InGaZnO₄ (P2/m), aluminum substitutional on gallium paired with fluorine in an interstitial position, Ga and Zn ordered in rows, charge -1, atom: O with 1 Ga at 1.81 Å, 1 Al at 1.90 Å, 2 Zn at 2.18 Å and 1 F at 2.27 Å, 1.9 Å from the defect by HSE06 ΔSCF on r²SCAN geometries (remark: such values missed their lab check) -> O 1s core-level shift relative to the same site in the perfect crystal -1.07 eV, O 1s binding energy minus its site-averaged value in the defect-free lattice -0.80 eV